DFT results

## LaAl3H12 in R-3m
r²SCAN results
nearest neighbours (Al–H): 1.64 Å
nearest neighbours (La–H): 2.39 Å

## La8MgAl2 in Immm, no. 71
r²SCAN results
formation energy: -0.15 eV per atom